With RPBE ΔSCF on r²SCAN+rVV10 geometries, we obtain for a surface Mo atom (bonded to 10 Mo, and to Cl of the adsorbate; 1.2 Å below the adsorbate-free surface's top heavy atom) beside reacted BCl3 (split into BCl2 (on Mo and O) and Cl (on Mo)) on O(2×1)/Mo(110) with threefold-hollow adsorption at θ_O = 0.5 (coverage 0.89 per nm²) (remark: its lab check passed, but had no case like this; other products may be lower) a Mo 3d5/2 binding energy (referenced to the Fermi level, calibrated to one measured line) of 227.63 eV and a XPS chemical shift of Mo 3d5/2 from the substrate component of -0.26 eV.